BN in F-43m, Co on B's site, charge -1, 3 unpaired electrons, no free-carrier scattering, 1e20 defects/cm³, 300 K, relaxation-time approximation
functional: PBEsol (partly with r²SCAN force constants) + T-matrix and Boltzmann transport
remark: the same calculation in r2SCAN missed its lab check on dopants that give free carriers; the defect's scattering is probably a little low; leaves out scattering by the defect's spin or reorientation
50% accumulation frequency of the lattice thermal conductivity: 11 THz
phonon mean free path (MFP) at which cumulative κ reaches 50% of the total: 94 nm

diamond cubic silicon, vanadium at an interstitial site, charge state +2, 3 unpaired electrons, free-carrier scattering neglected, defect concentration 1 × 10²⁰ cm⁻³, T = 300 K, RTA
functional: PBEsol (partly with r²SCAN force constants) + T-matrix and Boltzmann transport
remark: the same calculation in r2SCAN missed its lab check on dopants that give free carriers; leaves out scattering by the defect's spin or reorientation
50% accumulation frequency of the lattice thermal conductivity: 1.7 THz
phonon mean free path (MFP) at which cumulative κ reaches 50% of the total: 1200 nm

MgO in Fm-3m, N on O's site, charge +1, 2 unpaired electrons, no free-carrier scattering, 1e20 defects/cm³, 300 K, relaxation-time approximation
functional: PBEsol (partly with r²SCAN force constants) + T-matrix and Boltzmann transport
remark: the same calculation in r2SCAN missed its lab check on dopants that give free carriers; the defect's scattering is probably a little low; leaves out scattering by the defect's spin or reorientation; sensitive to a small gap between the defect's levels
50% accumulation frequency of the lattice thermal conductivity: 6.7 THz
phonon mean free path (MFP) at which cumulative κ reaches 50% of the total: 19 nm

ZnInGaO4 in R3m, Ca on In's site, ordered model, charge -1, no free-carrier scattering, 1e20 defects/cm³, 300 K, relaxation-time approximation
functional: HSE06 (partly with r²SCAN force constants) + T-matrix and Boltzmann transport
remark: the same calculation in r2SCAN missed its lab check on dopants that give free carriers; the defect's scattering is probably a little low; the real, disordered material conducts heat much less well
50% accumulation frequency of the lattice thermal conductivity: 1.7 THz
phonon mean free path (MFP) at which cumulative κ reaches 50% of the total: 180 nm

β-Si3N4 in P63/m, Cr on Si's site, neutral, 2 unpaired electrons, 1e20 defects/cm³, 300 K, relaxation-time approximation
functional: r²SCAN + T-matrix and Boltzmann transport
remark: this method missed its lab check; leaves out scattering by the defect's spin or reorientation; this method makes the pure crystal's conductivity far too high
50% accumulation frequency of the lattice thermal conductivity: 3.2 THz
phonon mean free path (MFP) at which cumulative κ reaches 50% of the total: 420 nm

3C-gallium phosphide, phosphorus-site silicon, defect charge -1, conc. 1E20 cm-3, temp. 300 K, relaxation-time approx., w/o free-carrier scattering
functional: PBEsol (partly with r²SCAN force constants) + T-matrix and Boltzmann transport
remark: the same calculation in r2SCAN missed its lab check on dopants that give free carriers; the defect's scattering is probably a little low
50% accumulation frequency of the lattice thermal conductivity: 1.9 THz
phonon mean free path (MFP) at which cumulative κ reaches 50% of the total: 720 nm

4H-silicon carbide, carbon-site tellurium, 1×10²⁰ cm⁻³ neutral defects on carbon k sites in 4H, relaxation time approximation at 300 K
functional: HSE06 (partly with r²SCAN force constants) + T-matrix and Boltzmann transport
remark: the same calculation in r2SCAN missed its lab check; from a small supercell, whose images affect the defect strongly
50% accumulation frequency of the lattice thermal conductivity: 2.4 THz
phonon mean free path (MFP) at which cumulative κ reaches 50% of the total: 840 nm

cubic aluminum phosphide, aluminum-site zinc, defect charge -1, conc. 1E20 cm-3, temp. 300 K, relaxation-time approx., w/o free-carrier scattering
functional: HSE06 (partly with r²SCAN force constants) + T-matrix and Boltzmann transport
remark: the same calculation in r2SCAN missed its lab check on dopants that give free carriers; the defect's scattering is probably a little low
50% accumulation frequency of the lattice thermal conductivity: 2.4 THz
phonon mean free path (MFP) at which cumulative κ reaches 50% of the total: 140 nm

wurtzite AlN in P63mc, Zn on Al's site, charge -1, no free-carrier scattering, 1e20 defects/cm³, 300 K, relaxation-time approximation
functional: HSE06 (partly with r²SCAN force constants) + T-matrix and Boltzmann transport
remark: the same calculation in r2SCAN missed its lab check on dopants that give free carriers; the defect's scattering is probably a little low
50% accumulation frequency of the lattice thermal conductivity: 3.3 THz
phonon mean free path (MFP) at which cumulative κ reaches 50% of the total: 410 nm

cubic BAs in F-43m, H on As's site, neutral, H relaxed off the site, 1e20 defects/cm³, 300 K, relaxation-time approximation
functional: PBEsol (partly with r²SCAN force constants) + T-matrix and Boltzmann transport
remark: the same calculation in r2SCAN missed its lab check; from a small supercell, whose images affect the defect strongly
50% accumulation frequency of the lattice thermal conductivity: 1.7 THz
phonon mean free path (MFP) at which cumulative κ reaches 50% of the total: 690 nm

zinc blende aluminum arsenide, aluminum-site beryllium, defect charge -1, conc. 1E20 cm-3, temp. 300 K, relaxation-time approx., w/o free-carrier scattering
functional: HSE06 (partly with r²SCAN force constants) + T-matrix and Boltzmann transport
remark: the same calculation in r2SCAN missed its lab check on dopants that give free carriers; the defect's scattering is probably a little low
50% accumulation frequency of the lattice thermal conductivity: 2.2 THz
phonon mean free path (MFP) at which cumulative κ reaches 50% of the total: 350 nm

c-boron phosphide, silicon at an interstitial site, defect charge +2, conc. 1E20 cm-3, temp. 300 K, relaxation-time approx., w/o free-carrier scattering
functional: r²SCAN + T-matrix and Boltzmann transport
remark: this method missed its lab check on dopants that give free carriers
50% accumulation frequency of the lattice thermal conductivity: 3.3 THz
phonon mean free path (MFP) at which cumulative κ reaches 50% of the total: 1100 nm

rutile germanium dioxide in P42/mnm, germanium-site tin, charge state 0, defect concentration 1×10²⁰ cm⁻³, T = 300 K, within the RTA
functional: r²SCAN + T-matrix and Boltzmann transport
remark: this method missed its lab check
50% accumulation frequency of the lattice thermal conductivity: 3.9 THz
phonon mean free path (MFP) at which cumulative κ reaches 50% of the total: 71 nm

m-hafnium oxide, O vacancy, 4-fold coordinated O site, charge state 0, defect density 1e20 cm^-3, BTE-RTA at 300 K
functional: PBEsol (partly with r²SCAN force constants) + T-matrix and Boltzmann transport
remark: the same calculation in r2SCAN missed its lab check; the host's anharmonic force constants fit less well than usual; a lower structure may have been missed; this charge state may not be the stable one
50% accumulation frequency of the lattice thermal conductivity: 2.2 THz
phonon mean free path (MFP) at which cumulative κ reaches 50% of the total: 41 nm

diamond (carbon), vanadium substitutional, q = +1, V relaxed off-site, no electron–phonon scattering, defect density 1e20 cm⁻³, T = 300 K, relaxation time approximation
functional: HSE06 (partly with r²SCAN force constants) + T-matrix and Boltzmann transport
remark: the same calculation in r2SCAN missed its lab check on dopants that give free carriers; from a small supercell, whose images affect the defect strongly
50% accumulation frequency of the lattice thermal conductivity: 4.8 THz
phonon mean free path (MFP) at which cumulative κ reaches 50% of the total: 2400 nm

zinc-blende InAs in F-43m, Li on In's site, charge -2, no free-carrier scattering, 1e20 defects/cm³, 300 K, relaxation-time approximation
functional: HSE06 (partly with r²SCAN force constants) + T-matrix and Boltzmann transport
remark: the same calculation in r2SCAN missed its lab check on dopants that give free carriers; the defect's scattering is probably a little low; the change in the bonds probably reaches beyond the atoms calculated
50% accumulation frequency of the lattice thermal conductivity: 0.86 THz
phonon mean free path (MFP) at which cumulative κ reaches 50% of the total: 430 nm

diamond-cubic Ge in Fd-3m, Cu on Ge's site, charge -3, no free-carrier scattering, 1e20 defects/cm³, 300 K, relaxation-time approximation
functional: r²SCAN + T-matrix and Boltzmann transport
remark: this method missed its lab check on dopants that give free carriers; sensitive to a small gap between the defect's levels
50% accumulation frequency of the lattice thermal conductivity: 1.2 THz
phonon mean free path (MFP) at which cumulative κ reaches 50% of the total: 480 nm

zinc blende GeSi, magnesium at an interstitial site, ordered model, q = +2, n_def = 1×10²⁰ cm⁻³, T = 300 K, BTE-RTA without phonon-carrier scattering
functional: PBEsol (partly with r²SCAN force constants) + T-matrix and Boltzmann transport
remark: the same calculation in r2SCAN missed its lab check on dopants that give free carriers; the real, disordered material conducts heat much less well
50% accumulation frequency of the lattice thermal conductivity: 1.6 THz
phonon mean free path (MFP) at which cumulative κ reaches 50% of the total: 1000 nm

α-Ga2O3 in R-3c, Mg on Ga's site, charge -1, no free-carrier scattering, 1e20 defects/cm³, 300 K, relaxation-time approximation
functional: r²SCAN + T-matrix and Boltzmann transport
remark: this method missed its lab check on dopants that give free carriers; the defect's scattering is probably a little low
50% accumulation frequency of the lattice thermal conductivity: 2.6 THz
phonon mean free path (MFP) at which cumulative κ reaches 50% of the total: 70 nm

wurtzite gallium nitride in P63mc, gallium-site tantalum, defect charge +2, conc. 1E20 cm-3, temp. 300 K, relaxation-time approx., w/o free-carrier scattering
functional: PBEsol (partly with r²SCAN force constants) + T-matrix and Boltzmann transport
remark: the same calculation in r2SCAN missed its lab check on dopants that give free carriers; the defect's scattering is probably a little low; from a small supercell, whose images affect the defect strongly
50% accumulation frequency of the lattice thermal conductivity: 1.9 THz
phonon mean free path (MFP) at which cumulative κ reaches 50% of the total: 690 nm

alpha-alumina in R-3c, aluminum-site manganese, charge state +1, 3 unpaired electrons, free-carrier scattering neglected, defect concentration 1 × 10²⁰ cm⁻³, T = 300 K, RTA
functional: HSE06 (partly with r²SCAN force constants) + T-matrix and Boltzmann transport
remark: the same calculation in r2SCAN missed its lab check on dopants that give free carriers; the defect's scattering is probably a little low; leaves out scattering by the defect's spin or reorientation
50% accumulation frequency of the lattice thermal conductivity: 4.6 THz
phonon mean free path (MFP) at which cumulative κ reaches 50% of the total: 54 nm

bixbyite indium oxide in Ia-3, indium-site chromium, C2-symmetric In site, charge +1, 2 unpaired electrons, no free-carrier scattering, 1e20 defects/cm³, 300 K, relaxation-time approximation
functional: HSE06 (partly with r²SCAN force constants) + T-matrix and Boltzmann transport
remark: the same calculation in r2SCAN missed its lab check on dopants that give free carriers; the defect's scattering is probably a little low; leaves out scattering by the defect's spin or reorientation
50% accumulation frequency of the lattice thermal conductivity: 1.5 THz
phonon mean free path (MFP) at which cumulative κ reaches 50% of the total: 120 nm

zinc-blende InP in F-43m, interstitial Ni, neutral, 1e20 defects/cm³, 300 K, relaxation-time approximation
functional: PBEsol (partly with r²SCAN force constants) + T-matrix and Boltzmann transport
remark: the same calculation in r2SCAN missed its lab check
50% accumulation frequency of the lattice thermal conductivity: 0.90 THz
phonon mean free path (MFP) at which cumulative κ reaches 50% of the total: 510 nm

zinc-blende GaAs in F-43m, interstitial F, charge -1, no free-carrier scattering, 1e20 defects/cm³, 300 K, relaxation-time approximation
functional: HSE06 (partly with r²SCAN force constants) + T-matrix and Boltzmann transport
remark: the same calculation in r2SCAN missed its lab check on dopants that give free carriers; the defect's scattering is probably a little low
50% accumulation frequency of the lattice thermal conductivity: 1.9 THz
phonon mean free path (MFP) at which cumulative κ reaches 50% of the total: 100 nm

monoclinic zirconia in P21/c, oxygen-site fluorine, three-coordinate oxygen site, charge state +1, defect density 1 × 10^20 cm^-3, at 300 K, within the RTA, without electron-phonon scattering
functional: PBEsol (partly with r²SCAN force constants) + T-matrix and Boltzmann transport
remark: the same calculation in r2SCAN missed its lab check on dopants that give free carriers; the defect's scattering is probably a little low; the host's anharmonic force constants fit less well than usual
50% accumulation frequency of the lattice thermal conductivity: 2.8 THz
phonon mean free path (MFP) at which cumulative κ reaches 50% of the total: 28 nm